We ran PBE+D3(BJ) on a sheet of 6R-TaS2 [R3m] (2 layers) and found that its average DOS within approximately ±0.2 eV of the Fermi level is 0.597 states/eV per atom. When the (010) surface of PtPdZn2 [Cmcm] (8.1 Å film) is calculated with PBEsol (remark: doubtful), the average DOS within approximately ±0.2 eV of the Fermi level is 0.360 states/eV per atom.